With DFT (LDA), we obtain for a 2D sheet of rhombohedral Ge1 Te1 [R-3m, no. 166] (4 layers) a density of states N(E) averaged over approximately EF ± 0.2 eV of 0.056 states/eV per atom. Calculations on monoclinic ordered LaTa0.5Nb0.5O4 [Cm, no. 8] with TASK yield a calculated energy gap of 4.06 eV. Calculations on a neutral antimony-on-palladium antisite defect (12-fold site) in hexagonal Pd6 Sb2 Sn1 [P-62m, no. 189] (27-atom cell, from the pure elements) with DFT (r2SCAN) (remark: doubtful) yield an E_f of 2.88 eV. With r2SCAN+D3(BJ), we obtain for monoclinic Bi1 Sb3 Se1 Te5 [Cm, no. 8] a hole effective mass (harmonic mean over directions) of 0.109 m_e. Calculations on orthorhombic Ba1 Hf1 O8 Pb5 [Immm, no. 71] with DFT (r2SCAN) yield a volume per atom of 18.5 Å³/atom. Calculations on ScTl5S4 [C2/m] with DFT (LDA) (remark: doubtful: it includes the strain energy of another functional's geometry) yield a formation energy per atom of -0.76 eV/atom. With DFT (r2SCAN), we obtain for tetragonal Nb1 Ti2 Zn1 [I4/mmm, no. 139] an a of 3.966 Å and a c-axis length of 8.322 Å. With hybrid DFT (HSE06), we obtain for a monoclinic La2 Mg1 O6 Zr1(010) slab [P2_1/c, no. 14] (8.6 Å film) a calculated Eg (direct) of 4.748 eV. Calculations on a 2D sheet of monoclinic Pd1 Se6 W1 Zr1 [Cm, no. 8] (1 layer) with rev-vdW-DF2 (remark: doubtful) yield a work function φ of 5.57 eV. Calculations on monoclinic As1 Ba1 Sb1 [P2_1/m, no. 11] with DFT (PBEsol) yield a formation energy per atom of -0.81 eV/atom. Calculations on a hexagonal Al3 Ni1 Y3 Zn2(10-10) slab [P-62m, no. 189] (18.0 Å film) with vdW-DF3-opt2 yield a density of states N(E) averaged over approximately EF ± 0.2 eV of 0.764 states/eV per atom. With DFT (PBEsol), we obtain for a tantalum dopant on a titanium site in monoclinic Fe2 O5 Ti1 [C2/c, no. 15] (1 in 4) (remark: doubtful) a substitution energy E_sub of 0.46 eV. Calculations on a potassium dopant on a lithium site in α-Li2O (1 in 32) with hybrid DFT (HSE06) yield a calculated widest band gap in the vicinity of the Fermi level of 6.662 eV and a calculated gap between the highest occupied and lowest unoccupied levels of 6.662 eV. In the lab, undoped Li2O (Fm-3m) shows a band gap of 8.0 eV (single crystal). Calculations on a hexagonal As1 Ta1(10-10) slab [P6_3/mmc, no. 194] (17.3 Å film) with r2SCAN+SOC yield a density of states N(E) averaged over approximately EF ± 0.2 eV of 0.465 states/eV per atom. Calculations on a neutral calcium vacancy defect in rhombohedral Ca2 Pt3 Rh1 [R-3m, no. 166] (24-atom cell) with DFT (PBEsol) yield a density of states N(E) averaged over approximately EF ± 0.4 eV of 0.501 states/eV per atom. With SCAN+rVV10, we obtain for tetragonal Ag2 Ga1 Y3 [P4/mmm, no. 123] a density of states N(E) averaged over approximately EF ± 0.4 eV of 0.599 states/eV per atom.